Simulation summary

Formula & Symmetry & Method & Remark & Highest Γ-point phonon frequency [1/cm] \\
\hline
trigonal SnPtS$_{4}$ & P3m1 & PET-OMAD-S+D3(BJ) (machine-learned potential) & doubtful: it relaxed to a cell whose proportions differ from the given one's by over 8%; without LO-TO splitting & 350 \\
rhombohedral Co$_{3}$Pt$_{2}$Ni$_{3}$ & R$\bar{3}$m & EAM (force field) & without LO-TO splitting & 278 \\
tetragonal Ti$_{2}$IrPtCu$_{2}$Al$_{2}$ & P$\bar{4}$m2 & PET-OMat-S (machine-learned potential) & without LO-TO splitting & 329 \\
monoclinic Au$_{2}$CO$_{3}$ & P2$_{1}$/m & r2SCAN & without LO-TO splitting & 1543 \\
tetragonal CuNb$_{2}$Sb$_{3}$ & P$\bar{4}$m2 & SOGGA & without LO-TO splitting & 234 \\
monoclinic ordered Ti$_{2}$Te$_{2.5}$S$_{0.5}$ & C2/m & PET-MAD-S 1.6 (machine-learned potential) & without LO-TO splitting & 387 \\
Ta7Zn6 & R-3m & PET-OMAD-S (machine-learned potential) & without LO-TO splitting & 303 \\
monoclinic C$_{2}$N$_{2}$O$_{6}$S$_{2}$ & C2/c & rVV10 & without LO-TO splitting & 1622 \\